{"compound": "H4CoO2F2", "space_group": "C2/m", "method": "r²SCAN+rVV10", "E_form [eV/atom]": -1.49}
{"compound": "AsIn2P", "space_group": "P-3m1, trigonal", "system": "P-3m1 order with 12% unlike pairs", "method": "PET-MAD-S 1.6 (machine-learned potential)", "E_form [eV/atom]": -0.04}
{"compound": "Cu7Pd2Sn3", "space_group": "P3m1, trigonal", "method": "DFT (LDA)", "remark": "doubtful: it includes the strain energy of another functional's geometry", "E_form [eV/atom]": -0.07}
{"compound": "Cu3Mo3Rh2", "space_group": "R32, rhombohedral", "method": "MS1", "E_form [eV/atom]": 0.17}
{"compound": "BaCaO6Zr2", "space_group": "Amm2, orthorhombic", "method": "WC", "E_form [eV/atom]": -3.45}
{"compound": "AgK5O2Po", "space_group": "P4/mmm, tetragonal", "method": "DFT-r2SCAN", "E_form [eV/atom]": -1.10}
{"compound": "LaOs2Ge2", "space_group": "I4/mmm", "method": "DFT-HSE06", "E_form [eV/atom]": -0.51}
{"compound": "PuTl3", "space_group": "Pm-3m, cubic", "method": "PET-OMat-S (machine-learned potential)", "E_form [eV/atom]": -0.06}